{"compound": "EtCp* → cyclo[C(CHCH₃)CHCHCHCH]* + H* on Rh(211)", "method": "optB88-vdW//rev-vdW-DF2", "remark": "the same calculation in rev-vdW-DF2 missed its lab check", "activation barrier from the adsorbed reactant [eV]": 0.44}
{"compound": "2H-tungsten disulfide", "system": "Au interstitial, growth conditions chosen to minimise the dopant's formation energy, Au chemical potential 0 eV referenced to the element", "method": "r2SCAN+rVV10 with HSE06 band edges", "remark": "a lower state may be missing; not checked against measurements", "formation energy with Fermi level at valence band top (charge +1) [eV]": 2.23, "formation energy with Fermi level at valence band top (charge 0) [eV]": 3.46, "formation energy with Fermi level at valence band top (charge -1) [eV]": 4.73, "formation energy with Fermi level in mid gap [eV]": 3.02}
{"compound": "nickel monoaluminide (NiAl)", "space_group": "Pm-3m", "system": "freestanding 1.29 nm thick membrane with (100) surface orientation, made, 9 atomic planes, Al termination on each side, ordered Cl adsorption on the top surface at 6.1 atoms nm⁻²", "method": "RPBE on rescaled r2SCAN geometries", "remark": "this method missed its lab check on elements' work functions", "work function (mean of the top and bottom faces) [eV]": 4.19}
{"compound": "Si(100)-(2×1) slab, one OH plus one H per dimer, every OH on the same row side, after F substitution of 3.4 OH per square nanometre", "system": "reaction OH(surface) + 1/2 F2(g) → F(surface) + 1/2 O2(g) + 1/2 H2(g), 1.18 nm^2 surface supercell", "method": "HSE06//r2SCAN+rVV10", "remark": "r2SCAN+rVV10 missed its lab check on metals", "mean reaction energy (from zero up to this coverage) [eV]": -0.66}
{"compound": "ZrO₂:(Gd,F) in the polar Pca2₁ phase, 12.5% cation-site Gd and 6.25% anion-site F", "system": "fully relaxed, single Zr₂₈Gd₄O₆₀F₄ SQS", "method": "r²SCAN", "remark": "not checked against measurements", "Hill bulk modulus [GPa]": 196, "Hill shear modulus [GPa]": 95}
{"compound": "the gas-phase dissociative ionization e⁻ + FeI2(CO) → FeI2 + CO⁺ + 2 e⁻", "method": "B2GP-PLYP-D3(BJ)//ωB97X-D3(BJ)", "remark": "not checked against measurements", "thermochemical threshold energy at 0 K [eV]": 14.59}
{"compound": "a-Si₃N₄ surface bearing 4.3 NH₂ groups and 4.3 NH groups per nm²", "system": "diethyl sulfide adsorbed, simulation cell cross-section 1.16 nm²", "method": "HSE06-D3(BJ)//r2SCAN+rVV10", "remark": "not checked against measurements; one patch of a glass that a learned potential made; the slab has a lower form", "molecular adsorption energy (negative if bound) [eV]": -0.75}
{"compound": "hydroxylated α-cristobalite SiO₂(101) (single silanols, 4.9 OH/nm²)", "system": "band of the Si-O stretch of OH bonded to Si (mixed with the motion of the slab's own bonds; 2 modes per cell) at the reacting site after the step Hf-O-H* + SiCl4 → Hf-O-SiCl3* + HCl (earlier: HfCl4 binds at O-H and loses Cl as HCl, then H2O replaces the grafted group's Cl with OH, releasing HCl (three times)), supercell cross-section 1.6 nm²", "method": "rev-vdW-DF2", "remark": "not checked against measurements; the product may have lower forms", "infrared intensity (per cell, field normal to the surface) [km/mol]": 71}
{"compound": "Pca2_1 ZrO₂ (011) slab in vacuum (12 cation layers)", "system": "polar axis along c, 1×2 supercell, 1 O²⁻ transferred from the negative to the positive surface per 76 Å²", "method": "LDA on r2SCAN+rVV10 geometries", "remark": "not checked against measurements; rough, as the bare film leaves this phase", "energy change from the bare film (per pair of charges put on the faces, negative if favorable) [eV]": 1.441}
{"compound": "amorphous InGaZnO4 with 6.9 OH per nm²", "system": "reaction Ru(tmm)(CO)3 → Ru(tmm)(CO)2* + CO (Ru(tmm)(CO)3 = tricarbonyl(trimethylenemethane)ruthenium), 1.16 nm² cell", "method": "rev-vdW-DF2//r2SCAN+rVV10", "remark": "r2SCAN+rVV10 missed its lab check on barriers; one patch of a glass that a learned potential made; the slab has a lower form", "activation barrier (from the adsorbed state) [eV]": 1.64, "transition-state energy (relative to the separated reactants) [eV]": 0.92}
{"compound": "N on O's site in amorphous Ga-Zn oxide (Ga:Zn = 5:1)", "system": "at an O site originally bonded to Ga at 1.87 Å, Ga at 1.93 Å, Ga at 1.95 Å", "method": "DD-PBE0", "remark": "a learned potential made the glass; not checked against measurements, and a related check on crystals missed; one site in one model", "reaction energy of filling the O vacancy (negative if favourable) (from ½N2, charge 0 when empty and -1 when filled, Fermi level at the conduction band minimum) [eV]": -1.43, "reaction energy of filling the O vacancy (negative if favourable) (from ½N2, charge +2 when empty and -1 when filled, Fermi level at the conduction band minimum) [eV]": -3.29}
{"compound": "gas-phase reaction CH3OH → CH2OH + H", "method": "a collision-limit estimate on CCSD(T)//PBE0-D3(BJ) with Lindemann falloff", "remark": "not checked against measurements", "log10 of an upper bound on the rate constant in s⁻¹ (300 °C, in 100 Pa of N2)": -21.7}
{"compound": "the reaction SiH4* + F* → SiH3* + HF* on W(110)", "method": "optB88-vdW//rev-vdW-DF2", "remark": "the same calculation in rev-vdW-DF2 missed its lab check; probably too high; only an estimate, as no saddle converged", "activation barrier from the separately adsorbed reactants [eV]": 1.33}
{"compound": "InAs(110) clean surface", "system": "reaction Si (adatom) + In (top layer) → Si (top layer) + In (adatom) (an adatom's exchange into the top layer), periodic surface cell, 1.57 nm²", "method": "transition-state theory on HSE06-D3(BJ)//r2SCAN+rVV10", "remark": "not checked against measurements", "log10 of the rate constant of crossing the barrier in s⁻¹ (400 °C)": 8.9, "log10 of the rate constant of crossing the barrier in s⁻¹ (550 °C)": 9.6, "log10 of the rate constant of crossing the barrier in s⁻¹ (700 °C)": 10.0}
{"compound": "BiCl₄(H₂O)₂⁻ (aq)", "system": "octahedral, spin multiplicity 1", "method": "ωB97M-V/SMD//B3LYP-D4 with 12 explicit outer waters", "total intrinsic atomic orbital charge on the outer waters [e]": -0.09}
{"compound": "c-indium oxide", "system": "As interstitial, charge state +3, free-carrier scattering neglected", "method": "PBEsol (partly with r2SCAN force constants) + T-matrix and Boltzmann transport", "remark": "the same calculation in r2SCAN missed its lab check on dopants that give free carriers; the defect's scattering is probably a little low; rough, as an atom is too loosely held to be harmonic", "lattice thermal conductivity at 300 K (1e17 defects/cm³) [W/(m K)]": 12.7, "lattice thermal conductivity at 300 K (1e18 defects/cm³) [W/(m K)]": 12.3, "lattice thermal conductivity at 300 K (1e19 defects/cm³) [W/(m K)]": 9.91, "lattice thermal conductivity at 300 K (1e20 defects/cm³) [W/(m K)]": 5.04}